We ran r2SCAN on Ca2SnO4 in Pbam (remark: with a line 70% as strong at 212 cm⁻¹) and found that its Raman shift of the strongest line from 120 to 400 cm⁻¹ is 374 1/cm.
We ran r2SCAN on corundum-type Mg4Ta2O9 in P-3c1, #165 (remark: with a line 69% as strong at 380 cm⁻¹) and found that its Raman shift of the strongest line from 120 to 400 cm⁻¹ is 327 1/cm.